{"compound": "IrRhY2Si2", "space_group": "Pmc21", "method": "r²SCAN", "unscreened plasma frequency [eV]": 2.69, "root mean square (RMS) electron velocity on the Fermi surface [×10⁵ m/s]": 3.77, "ρλ [×10⁻¹⁶ Ω m²]": 27.2, "plasma frequency along the direction where it is lowest [eV]": 2.27, "highest plasma frequency ωp in any direction [eV]": 3.13, "ρ0λ along the best axis [×10⁻¹⁶ Ω m²]": 19.6}
{"compound": "AuSbOS", "space_group": "P21", "method": "r2SCAN + spin-orbit coupling", "electronic band gap at the r2SCAN+SOC level [eV]": 2.08}
{"compound": "WSr2O5", "space_group": "C2/c", "method": "r²SCAN", "main component Vzz of the EFG tensor at Sr [×10²¹ V/m²]": 8.67, "EFG asymmetry parameter η at the Sr site": 0.17, "absolute value of eQV_zz/h at the strontium nucleus [MHz]": 63.9, "highest zero-field quadrupole resonance frequency of the Sr nuclei [MHz]": 10.6, "main component Vzz of the EFG tensor at W [×10²¹ V/m²]": 34.9, "EFG asymmetry parameter η at the W site": 0.56}
{"compound": "CuS2O7", "space_group": "P-1", "method": "r²SCAN", "modulus of rigidity [GPa]": 18.6, "E-modulus [GPa]": 48.1, "Poisson's ratio σ": 0.29, "ρ [g/cm3]": 2.91, "modulus of hydrostatic compression [GPa]": 34.7, "elastic anisotropy (universal index)": 2.1}
{"compound": "MnFe3Al2", "space_group": "Cmmm", "method": "r²SCAN", "Mn 3d electron count per atom (filled states)": 5.8, "mean energy of the filled manganese 3d states measured from the Fermi level [eV]": -2.26, "Fe 3d electron count per atom (filled states)": 6.8, "mean energy of the filled iron 3d states measured from the Fermi level [eV]": -2.61, "Al 3p electron count per atom (filled states)": 2.5, "mean energy of the filled aluminum 3p states measured from the Fermi level [eV]": -3.96}
{"compound": "VAmBaO4", "space_group": "I4mm", "method": "r2SCAN+U", "density of states at the Fermi level with spin-orbit coupling [per eV per atom]": 0.67}
{"compound": "Al2Pt2Ni2MnTi", "space_group": "P-4m2", "method": "r²SCAN", "volume-normalized absorption cross section of a small nanosphere in water (400–700 nm) [μm²/μm³]": 14, "volume-normalized absorption cross section of a small nanosphere in water (700–1350 nm) [μm²/μm³]": 6.5}
{"compound": "CoSrBaF6", "space_group": "P-31c", "method": "r2SCAN+U", "E_VBM − E_VBM(opposite spin) [eV]": 0.87, "energy separation between the spin-up and spin-down conduction band minima [eV]": 0.35}
{"compound": "SnMnCs2S4", "space_group": "Fddd", "method": "r2SCAN+rVV10 shifted to the HSE06 gap", "direct absorption edge (α = 1 μm⁻¹) [eV]": 3.28, "calculated excess of the optical onset over the energy gap [eV]": 0.11, "direct absorption edge (α = 10 μm⁻¹) [eV]": 4.71, "α at 589 nm (direct transitions only) [per μm]": 0.00, "maximum theoretical PV efficiency for a 0.5-micrometer-thick absorber (direct absorption only) [%]": 2.2}
{"compound": "V8Nb3Ta", "space_group": "P3m1", "method": "r²SCAN", "mean imaginary part of the interband dielectric function from 800 to 2500 nm": 51}
{"compound": "Ru2Sc2C3", "space_group": "C2/m", "method": "r²SCAN", "elastic modulus c11 [GPa]": 268, "elastic modulus c12 [GPa]": 137, "elastic modulus c13 [GPa]": 152, "elastic modulus c22 [GPa]": 263, "elastic modulus c23 [GPa]": 79.2, "elastic modulus c33 [GPa]": 399}
{"compound": "π-Al9FeMg3Si5", "system": "57Fe Mössbauer spectrum", "method": "r²SCAN", "Fe Mössbauer isomer shift with respect to α-iron [mm/s]": 0.00, "quadrupolar splitting for Fe [mm/s]": 0.12, "main component Vzz of the EFG tensor at Fe [×10²¹ V/m²]": 0.71, "EFG asymmetry parameter η at the Fe site": 0.00}